Calculated properties

| Crystal | System | Functional | Remark | Result |
|---|---|---|---|---|
| a regular As-As bond near the interface of Al2O3 on As-terminated GaAs(001) | 1.0 Å into the GaAs from interface 1, the upper As-terminated (001) face of GaAs against Al2O3, total charge 0, reaction: among the atoms of As-As + HF, a step that breaks As-H and forms As-H | RPBE | one path at one site in one model; not checked against measurements | energy of the initial state relative to the neutral site alone and HF in the gas -1.19 eV; energy of the final state relative to the neutral site alone and HF in the gas -0.70 eV |
| regular Si-N bond in the near-interface region between nitrided SiO2 and the polar faces of 4H-SiC | 1.6 Å into the amorphous SiO2 from interface 1, the Si face, (0001), of 4H-SiC against nitrided SiO2, total charge 0, reaction: Si-N + HF → Si-F + H-N | r2SCAN+rVV10 | one path at one site in one model; may include a change elsewhere in the stack; not checked against measurements | energy of the initial state relative to the neutral site alone and HF in the gas -0.55 eV; energy of the transition state relative to the neutral site alone and HF in the gas 0.66 eV; energy of the final state relative to the neutral site alone and HF in the gas -0.64 eV |
| normal Si-O bond close to the Si(001)/Si4O5N2 interface | 1.4 Å into the amorphous Si4O5N2 from interface 1, total charge 0, reaction: among the atoms of Si-O + HF, a step that breaks F-H and forms Si-F and O-H | HISS | one path at one site in one model; not checked against measurements | energy of the initial state relative to the neutral site alone and HF in the gas -0.29 eV; energy of the final state relative to the neutral site alone and HF in the gas 0.19 eV |
| normal Si–O bond close to the interface of nitrided SiO2 on Si(001) | 0.9 Å into the amorphous SiO2 from interface 1, total charge 0, reaction: among the atoms of Si-O + HF, a step that breaks F-H and forms Si-F and O-H | HISS | one path at one site in one model; not checked against measurements | energy of the initial state relative to the neutral site alone and HF in the gas -0.17 eV; energy of the final state relative to the neutral site alone and HF in the gas 0.95 eV |
| an O vacancy near the interface of SiO2 on Si0.5Ge0.5(001) strained to Si | 2.0 Å into the amorphous SiO2 from interface 1, total charge 0, reaction: Si-Si + HF → Si-F + H-Si | HISS | one path at one site in one model; an end point may not be fully relaxed; not checked against measurements | energy of the initial state relative to the neutral site alone and HF in the gas -0.06 eV |